Calculated properties

Compound; Space group; System; Theory; Result
MoP (molybdenum phosphide); P3m1; point defect Zr_Mo, sublattice concentration 1/18; LDA (VWN); density of states within about 0.4 eV of the Fermi energy 0.439 states/eV per atom
Au5Mg2Pd5; C2/m; point defect Vac_Pd (q = 0) (next to 8 Au, 2 Mg and 2 Pd), simulation box of 36 atoms; r²SCAN; density of states within about 0.4 eV of the Fermi energy 0.353 states/eV per atom
Hf2RhAl3; R-3m; Fe substituting for Rh, 1 in 4; r²SCAN; "density of states within about 0.4 eV of the Fermi energy 0.692 states/eV per atom; spin polarisation of the electronic states near the Fermi level -1.38 %; net spin magnetisation per cell 1.456 μB; largest local magnetic moment (spin contribution) 2.479 μB"
Al3Sr2Zn; Cm; -; N12; density of states within about 0.4 eV of the Fermi energy 0.462 states/eV per atom
Ca2IrSn8; P4/mmm; -; LDA; density of states within about 0.4 eV of the Fermi energy 0.389 states/eV per atom
Pd4Sb4Sr3; Immm; point defect Vac_Pd (q = 0) (3-fold site), simulation box of 33 atoms; HSE; density of states within about 0.4 eV of the Fermi energy 0.393 states/eV per atom
Cu5Si (pentacopper silicide); Cm; -; HISS; density of states within about 0.4 eV of the Fermi energy 0.210 states/eV per atom
TiMo2TaSi4; Pmm2; -; MS-B86bl; density of states within about 0.4 eV of the Fermi energy 0.452 states/eV per atom